Computed values

| Compound | Space group | Case | Method | Electronic DOS in a window of about ±0.4 eV centered on the Fermi energy [states/eV per atom] |
|---|---|---|---|---|
| ordered Ba0.5Ca0.5Si2 | P2/m | barium-site rubidium (RbBa), 1 out of 4 | vdW-DF | 0.196 |